Computed values

## gas-phase dissociative electron attachment e⁻ + Ta(NtBu)(NEtMe)3 → Ta(NEtMe)3⁻ + NtBu
r2SCAN-D4//ωB97X-D3(BJ) results
remark: not checked against measurements; the double hybrid and the other functionals disagree
thermochemical threshold at 0 K: 6.14 eV

## SF6 adsorption complex on Si0.5Ge0.5(100)-(2x1) at an chlorine coverage of one atom per dimer atom, coverage 0.82 per nm², intact
rev-vdW-DF2//r2SCAN+rVV10 results
remark: not checked against measurements; one random arrangement of the alloy
binding energy to the surface (negative if bound): -0.14 eV

## silicon (Si), substitutional tin atom, neutral, 1e20 defects/cm³
PBEsol (partly with r2SCAN force constants) + T-matrix and Boltzmann transport results
remark: the same calculation in r2SCAN missed its lab check
phonon thermal conductivity at 200 K: 90.9 W/m-K
phonon thermal conductivity at 400 K: 50.0 W/m-K
phonon thermal conductivity at 600 K: 35.0 W/m-K

## amorphous Si3N4 with 4.3 NH2 and 4.3 NH per nm², reaction Mo(CO)6 → MoC6O6(NH2)* (in which the surface's Si-N bond parts, with what it took from the surface in brackets) at a full inhibitor layer of HCOOH (bound by HCOOH + NH2* → CHO2* + NH3; 4.3 per nm²), less one molecule per cell,, 1.16 nm² cell, gas at 10 Pa
transition-state theory on ωB97M-V//r2SCAN+rVV10 results
remark: not checked against measurements; an unconfirmed saddle; its edge-sharing tetrahedra may be unusually reactive; one patch of a glass that a learned potential made; the slab has a lower form; with estimated vibrations
common logarithm of the forward reaction rate coefficient (per second, from the adsorbed state) at 250 °C: -4.6

## 4-layer stack of H-MoTe2 in AbA BcB AbA BcB stacking, sites lettered from the bottom, anions in capitals
HSE06 on r2SCAN+rVV10 geometries results
remark: not checked against measurements
valence band maximum at the Γ point with respect to the top-surface vacuum level: -5.179 eV
VBM weight on layer 1 from the bottom: 11 %
VBM weight on layer 2 from the bottom: 44 %
VBM weight on layer 3 from the bottom: 36 %
VBM weight on layer 4 from the bottom: 8 %
vacuum-aligned CBM at fractional position 0.60 along Γ→K (top-side vacuum reference): -3.809 eV

## appearance of F⁺ from gaseous HfF3(NH3) under electron impact (co-products: HfF2(NH3) + 2 e⁻)
B2GP-PLYP-D3(BJ)//ωB97X-D3(BJ) results
remark: not checked against measurements; the spin-orbit correction may lower a closed shell slightly too much
thermochemical threshold at 0 K: 24.06 eV

## Al2O3 glass, reaction Al-O + HF → Al-F + H-O of one molecule with one Al-O bond, at one 1.88 Å bond picked for a low transition state, with the attacked Al bonded to 5 O, and the leaving O to 3 Al at angles of 94° and 131° to the bond
r2SCAN+rVV10 results
remark: this method missed its lab check on reaction energies; a learned potential made the glass; other bonds change too; the search is unsure in glasses with a metal
G(products) − G(reactants) at 25 °C with each gas at 1 bar: -0.50 eV
G(products) − G(reactants) at 400 °C with each gas at 1 bar: 0.07 eV
G(products) − G(reactants) at 900 °C with each gas at 1 bar: 0.81 eV

## the gas-phase ion-pair formation e⁻ + AlMe2Br → AlMeBr⁺ + CH3⁻ + e⁻
PBE0-D3(BJ)//ωB97X-D3(BJ) results
remark: not checked against measurements
thermochemical threshold at 0 K: 10.36 eV